DFT results

| Formula | Symmetry | Theory | Formation enthalpy [eV per atom] |
|---|---|---|---|
| SnZn6S7 | R3m | GGA-PBEsol | -0.70 |